Calculated properties

Calculations on the reaction Ru(C5H5)* + H2 → RuH(C5H5)* + H* (with that H on an atom that held the fragment) on hydroxylated monoclinic ZrO2(-111), with 4.5 bridging OH per nm², carrying the product of O-H* + RuCp2 → O-Ru(C5H5)* + CpH (1.33 nm² cell) with r2SCAN+rVV10 (remark: the precursor's own reaction is doubtful) yield a r(H–O) for the bond formed, product structure of 0.96 Å and a r(Ru–H) for the bond formed, product structure of 1.70 Å.

Calculations on the reaction C5H7O2* + H2O → Hacac + OH* at a full inhibitor layer of acetylacetone (enol) (bound by Hacac + OH* → C5H7O2* + H2O; 3.3 per nm²) on a-HfO₂ with a surface OH coverage of 6.7 per nm² (1.19 nm² supercell) with r2SCAN+rVV10 (remark: one patch of a glass that a learned potential made) yield a r(H–O) for the bond formed, product structure of 0.96 Å and a r(O–Hf) for the bond formed, product structure of 2.28 Å.

Calculations on the reaction O-H* + butanal → O-(butanal·H)* on amorphous TiO2 with 4.1 OH per nm² (1.46 nm² cell) with r2SCAN+rVV10 (remark: one patch of a glass that a learned potential made) yield a r(H–O) for the bond formed, product structure of 0.97 Å and a r(C–O) for the bond formed, product structure of 1.42 Å.

With r2SCAN+rVV10, we obtain for the reaction butanal → C4H7O* + H* (as an enolate) on model native oxide of W: a-WO₃, 4.1 OH nm⁻² (1.46 nm² supercell) (remark: one patch of a glass that a learned potential made) a r(H–O) for the bond formed, product structure of 0.97 Å and a r(O–W) for the bond formed, product structure of 1.92 Å.

With r2SCAN+rVV10, we obtain for the reaction Hthd → thd* + H* (by O-H scission, opening one of the surface's Si-O bonds; Hthd = 2,2,6,6-tetramethyl-3,5-heptanedione (enol)) on methylated amorphous SiO₂ with 2.8 Si-CH₃/nm² and 1.4 OH/nm² (model of SiOCH) (1.45 nm² supercell) (remark: one patch of a glass that a learned potential made; the slab may have a lower form) a r(H–O) for the bond formed, product structure of 0.97 Å and a r(O–Si) for the bond formed, product structure of 1.63 Å.

With r2SCAN+rVV10, we obtain for the reaction AcOH → OAc* + H* (by O-H scission; AcOH = acetic acid) on Mo native oxide, modeled as a-MoO₃ with 4.1 OH/nm² (1.46 nm² supercell) (remark: one patch of a glass that a learned potential made) a r(H–O) for the bond formed, product structure of 1.02 Å and a r(O–Mo) for the bond formed, product structure of 1.95 Å.

Calculations on the reaction pyrrole → NC4H4* + H* (by N-H scission) on a-Al₂O₃ with a surface OH coverage of 7.2 per nm² (1.11 nm² supercell) with r2SCAN+rVV10 (remark: one patch of a glass that a learned potential made; the slab has a lower form) yield a r(H–O) for the bond formed, product structure of 0.99 Å and a r(N–Al) for the bond formed, product structure of 2.17 Å.

With r2SCAN+rVV10, we obtain for the reaction N-H* + benzaldehyde → N-(benzaldehyde·H)* on a-Si₃N₄ with 4.3 NH₂/nm² and 4.3 NH/nm² (1.16 nm² supercell) (remark: its edge-sharing tetrahedra may be unusually reactive; one patch of a glass that a learned potential made; the slab has a lower form) a r(H–O) for the bond formed, product structure of 0.98 Å and a r(C–N) for the bond formed, product structure of 1.46 Å.

With r2SCAN+rVV10, we obtain for the reaction AcOH → OAc* + H* (by O-H scission; AcOH = acetic acid) on disordered RuO2 layer on Ru(0001), with 3.8 OH per nm² (a model of ruthenium's native oxide) (1.57 nm² cell) (remark: one patch of a glass that a learned potential made) a r(H–O) for the bond formed, product structure of 1.04 Å.

Calculations on the reaction H2 → H* + H* (with one H going to the surface's O) on 0.50 ML O/W(110) in the (2×1) phase (3-fold hollow sites) (1.13 nm² supercell) with r2SCAN+rVV10 yield a r(H–O) for the bond formed, product structure of 0.96 Å.

With r2SCAN+rVV10, we obtain for the reaction Ru(PhEt)(Et-chd) → C16H21Ru* + H* (by C-H scission; Ru(PhEt)(Et-chd) = (1-ethyl-1,4-cyclohexadiene)(ethylbenzene)ruthenium) on Cu2O(100) with 5.6 bridging OH per nm² (a model of copper's native oxide) (1.43 nm² cell) a r(H–O) for the bond formed, product structure of 0.99 Å and a r(C–Cu) for the bond formed, product structure of 1.89 Å.

Calculations on the reaction BuSH → SBu* + H* (by S-H scission; BuSH = butanethiol) on hydroxylated wurtzite ZnO(0001), with 5.6 bridging OH per nm² (1.08 nm² cell) with r2SCAN+rVV10 (remark: other bonds change too; the polar slab has an unscreened field) yield a r(H–O) for the bond formed, product structure of 0.99 Å and a r(S–Zn) for the bond formed, product structure of 2.29 Å.